{"formula": "amorphous phase of InGaZnO4 (270 K/ps quench)", "case": "O atom (neighbours Zn at 1.99 Å (which has 3 O), Ga at 1.99 Å (5 O), Ga at 2.05 Å (5 O), In at 2.20 Å (6 O); 2.74 Å from the defect) at an O vacancy (charge 0; the missing O was bonded to 1 Ga and 2 Zn; nearest metals Ga at 1.5 Å, Zn at 1.7 Å, Zn at 1.9 Å, Ga at 2.7 Å and Ga at 2.7 Å)", "xc": "r²SCAN with half a core hole", "remark": "such values missed their lab check; a learned potential made the glass; includes a lasting rearrangement of the glass", "E_onset(with defect) − E_onset(without defect) for the same atom's O K-edge absorption [eV]": 0.09, "shift in the center of gravity of the O K-edge absorption relative to the same atom without the defect [eV]": -0.48}